With DFT (r2SCAN), we obtain for Mn4Pt3Ni (P4/mmm) (on the lattice of Mn4Co3Ni) a magnetic moment of 2.22 μB/atom.
Calculations on spinel V2MgO4 (#227) (under uniaxial strain of +0.8% in the [001] direction) with PBEsol+SOC (remark: not the ground state) yield a magnetic moment of 0.55 μB/atom.